C2N4NbZr5 (space group P-6m2) by GGA-PBEsol → electrical resistivity at 300 K 26 micro-ohm cm
Ti6Ga2C (space group P-62m) by r²SCAN → electrical resistivity at 300 K 40 micro-ohm cm